Crystal, System, Theory, Remark, d_min(La–F) [Å], Mean per-bond change in bond vector at large distances from the dopants [Å]
freestanding (001)-oriented monoclinic ZrO₂ (P21/c) thin film with a thickness of 6 cation layers, "2×1 cell, bare faces, 1 lanthanum in place of zirconium and 1 fluorine in place of oxygen per 54 Å² cell, dopants in the second cation layer", r²SCAN+rVV10, not checked against measurements, 2.34, 0.03